{"formula": "silver ruthenium oxide AgRuO4", "sg": "P-1, triclinic", "xc": "r²SCAN", "enthalpy of formation [eV per atom]": -0.63}